{"compound": "zinc-blende CoSe", "method": "r2SCAN+rVV10", "ρ_calc [g/cm^3]": 5.54, "atomisation energy per atom [eV atom⁻¹]": 4.12, "lab value": "CoSe (P63/mmc): density = 7.65 g/cm³ (288 to 298 K), cohesive energy = 721 kJ/mol (heats of formation)"}
{"compound": "LaAlN2", "space_group": "P21/c", "method": "r²SCAN", "ρ_calc [g/cm^3]": 5.46, "atomisation energy per atom [eV atom⁻¹]": 5.81}
{"compound": "Co3PtN", "space_group": "Cmcm", "method": "r²SCAN", "ρ_calc [g/cm^3]": 11.39, "energy above the lowest-energy combination of other phases [meV per atom]": 217, "atomisation energy per atom [eV atom⁻¹]": 4.81, "density of states at the Fermi level [per eV per atom]": 0.57}
{"compound": "BiSe", "space_group": "Cmcm, No. 63", "method": "r2SCAN+D4", "ρ_calc [g/cm^3]": 8.63, "energy above the lowest-energy combination of other phases [meV per atom]": 177, "density of states at the Fermi level [per eV per atom]": 0.46, "lab value": "BiSe (P-3m1): density = 7.98 g/cm³"}
{"compound": "Rb2BiSbTe4", "space_group": "R-3m", "method": "r2SCAN+rVV10", "ρ_calc [g/cm^3]": 5.59, "energy above the lowest-energy combination of other phases [meV per atom]": 1, "atomisation energy per atom [eV atom⁻¹]": 2.79}
{"compound": "CoGa4Ir3", "space_group": "Im-3m, No. 229", "method": "r²SCAN", "ρ_calc [g/cm^3]": 14.08, "energy above the lowest-energy combination of other phases [meV per atom]": 57, "atomisation energy per atom [eV atom⁻¹]": 5.05, "density of states at the Fermi level [per eV per atom]": 0.25}
{"compound": "CsLiO", "space_group": "R-3m, No. 166", "method": "optB86b-vdW", "ρ_calc [g/cm^3]": 4.42, "energy above the lowest-energy combination of other phases [meV per atom]": 134}
{"compound": "Al16Cu12NaO48Th2Tl", "space_group": "F23, No. 196", "method": "r²SCAN", "ρ_calc [g/cm^3]": 6.05, "energy above the lowest-energy combination of other phases [meV per atom]": 25, "atomisation energy per atom [eV atom⁻¹]": 5.44}
{"compound": "Ac2FN", "space_group": "R-3m, No. 166", "method": "r²SCAN", "ρ_calc [g/cm^3]": 9.65, "energy above the lowest-energy combination of other phases [meV per atom]": 183, "atomisation energy per atom [eV atom⁻¹]": 5.20, "density of states at the Fermi level [per eV per atom]": 0.28}
{"compound": "AlGeNaTe4", "space_group": "I-4, No. 82", "method": "r2SCAN+rVV10", "ρ_calc [g/cm^3]": 4.35, "energy above the lowest-energy combination of other phases [meV per atom]": 46, "atomisation energy per atom [eV atom⁻¹]": 3.16}
{"compound": "zircon-type AsO4Y", "space_group": "I4_1/amd, No. 141", "method": "r²SCAN", "ρ_calc [g/cm^3]": 4.81, "energy above the lowest-energy combination of other phases [meV per atom]": -191, "atomisation energy per atom [eV atom⁻¹]": 5.68, "lab value": "density = 4.866 g/cm³ (chernovite, single crystal, calculated from X-ray cell)"}
{"compound": "double perovskite Ba2MgWO6", "space_group": "Fm-3m", "method": "r²SCAN", "ρ_calc [g/cm^3]": 7.21, "energy above the lowest-energy combination of other phases [meV per atom]": -54, "atomisation energy per atom [eV atom⁻¹]": 6.08}
{"compound": "Rh5Si4", "space_group": "P2_1/m, No. 11", "method": "r²SCAN", "ρ_calc [g/cm^3]": 8.45, "atomisation energy per atom [eV atom⁻¹]": 5.82, "density of states at the Fermi level [per eV per atom]": 0.525}
{"compound": "D023 MnPd3", "space_group": "I4/mmm, No. 139", "method": "r²SCAN", "ρ_calc [g/cm^3]": 10.46, "energy above the lowest-energy combination of other phases [meV per atom]": -4, "atomisation energy per atom [eV atom⁻¹]": 4.25, "density of states at the Fermi level [per eV per atom]": 0.77}
{"compound": "AuBiO16Tm2V4", "space_group": "P-4m2, No. 115", "method": "r²SCAN", "ρ_calc [g/cm^3]": 6.43}
{"compound": "C32EuN32Ni8Zn7", "space_group": "C2, No. 5", "method": "r²SCAN", "ρ_calc [g/cm^3]": 2.31, "energy above the lowest-energy combination of other phases [meV per atom]": 250, "atomisation energy per atom [eV atom⁻¹]": 5.44}
{"compound": "CsMgN3W", "space_group": "C222_1, No. 20", "method": "r²SCAN", "ρ_calc [g/cm^3]": 4.62, "energy above the lowest-energy combination of other phases [meV per atom]": 421, "atomisation energy per atom [eV atom⁻¹]": 4.55}
{"compound": "Ag6Cu32K", "space_group": "P-3m1, No. 164", "method": "r²SCAN", "ρ_calc [g/cm^3]": 8.16, "energy above the lowest-energy combination of other phases [meV per atom]": 55, "atomisation energy per atom [eV atom⁻¹]": 3.60, "density of states at the Fermi level [per eV per atom]": 0.28}
{"compound": "BLi2Pt3", "space_group": "P4_332, No. 212", "method": "r²SCAN", "ρ_calc [g/cm^3]": 12.95, "atomisation energy per atom [eV atom⁻¹]": 5.00, "density of states at the Fermi level [per eV per atom]": 0.303}
{"compound": "Ca2Pd6Si", "space_group": "R-3m, No. 166", "method": "r²SCAN", "ρ_calc [g/cm^3]": 7.89, "atomisation energy per atom [eV atom⁻¹]": 4.49, "density of states at the Fermi level [per eV per atom]": 0.205}
{"compound": "Te2Zr", "space_group": "Pnma, No. 62", "method": "r²SCAN", "ρ_calc [g/cm^3]": 6.44, "energy above the lowest-energy combination of other phases [meV per atom]": 100, "atomisation energy per atom [eV atom⁻¹]": 4.37, "lab value": "Te2Zr (P-3m1): density = 6.38 g/cm³, cohesive energy = 4.58 eV per atom (heats of formation)"}
{"compound": "Mg3O8V2", "space_group": "Cmce, No. 64", "method": "r2SCAN+rVV10", "ρ_calc [g/cm^3]": 3.55, "energy above the lowest-energy combination of other phases [meV per atom]": -31, "atomisation energy per atom [eV atom⁻¹]": 5.81, "lab value": "density = 3.473 g/cm³ (orthorhombic, calculated from unit cell, X-ray)"}
{"compound": "Ag8Ga7GdHg16S32", "space_group": "P-42m, No. 111", "method": "r²SCAN", "ρ_calc [g/cm^3]": 6.19, "energy above the lowest-energy combination of other phases [meV per atom]": 36, "atomisation energy per atom [eV atom⁻¹]": 2.78}
{"compound": "Bi8Mo7S12Se14", "space_group": "P1, No. 1", "method": "r2SCAN+rVV10", "ρ_calc [g/cm^3]": 6.27, "energy above the lowest-energy combination of other phases [meV per atom]": 15, "atomisation energy per atom [eV atom⁻¹]": 4.01}